{"compound": "4H-carborundum", "system": "B_C, quasi-cubic C site, spin moment 2 μB in charge state +1 and 1 μB in charge state 0", "method": "HSE06 hybrid DFT", "remark": "such energies were too low in their lab check", "vertical emission energy for radiative electron capture at charge state +1 [eV]": 2.68, "vertical optical transition energy for hole ionization at q = +1 [eV]": 0.46}
{"compound": "Si(100)-(2×1):H with one H on each dimer atom", "system": "etch step (*Ge)(*Si)(*SiH)SiH + H2O2(g) → (*Si)(*SiH)SiH(OH) + *Ge(OH) (H2O2 breaking the Si-Ge back bond; Ge in place of one of the site's Si neighbours), A = 1.18 nm² per surface cell", "method": "rev-vdW-DF2//r²SCAN+rVV10", "remark": "not checked against measurements", "E_ads before reaction (negative = bound) [eV]": -0.27, "reaction energy relative to the separated reactants [eV]": -3.40}
{"compound": "RuAl(110) (clean surface)", "system": "Si atom (in C6H15NSi; bonded to H and N, and to 2 Ru and Al of the surface) of reacted SiH3(NiPr2) (split into C6H15NSi (on Al and Ru) and 2 × H (on Ru)), areal coverage of 1.00 per square nanometer", "method": "RPBE ΔSCF on r²SCAN+rVV10 geometries", "remark": "its lab check passed, but had no case like this; other products may be lower", "Si 2p3/2 binding energy (referenced to the Fermi level, calibrated to one measured line) [eV]": 99.81}
{"compound": "an N vacancy near the interface of Si4O5N2 on Si(001)", "system": "4.1 Å into the amorphous Si4O5N2 from interface 1, at a site bonded to 3 Si", "method": "HSE06 hybrid DFT", "remark": "one site in one model; the defect moves or rebonds away from this site; includes a wider rearrangement of the stack; this method missed its lab check", "thermodynamic charge-state transition energy (+1/-1) from the top of the silicon valence band [eV]": 0.87, "separation of the Si conduction-band bottom from the +1/-1 charge-state transition level, E_CBM − ε [eV]": 0.26, "ε(+1/-1) − E_VBM, a-Si4O5N2 [eV]": 3.24, "(+1/-1) charge transition level below the CBM of amorphous Si4O5N2 [eV]": 2.76}